First-principles data

* Sr2B2O5 (P-1, #2): r2SCAN calculated minimum direct energy gap 4.77 eV
* BiScO3 (R-3, #148): HSE06 calculated minimum direct energy gap 3.42 eV, calculated band gap with SOC 3.13 eV, calculated min. direct gap (incl. SOC) 3.13 eV
* RbClF4 (I4/mcm, #140): HSE06 calculated minimum direct energy gap 5.62 eV, calculated band gap with SOC 5.53 eV
* Ca6ZrS8 (Fm-3m, #225): HSE06 calculated minimum direct energy gap 3.08 eV, calculated band gap with SOC 3.04 eV
* Ba3CePu2O9 (P-3m1, #164): HSE06 calculated minimum direct energy gap 3.19 eV
* Na2Cu7O2(SeO3)4Cl4 (P-1, #2): r²SCAN+U calculated minimum direct energy gap 1.79 eV
* Cs3NaTh2S6 (C2/m): r²SCAN+rVV10 calculated minimum direct energy gap 3.15 eV, calculated band gap with SOC 3.06 eV
* Ba3SiBr2 (C2/m, #12): r²SCAN+rVV10 calculated minimum direct energy gap 0.36 eV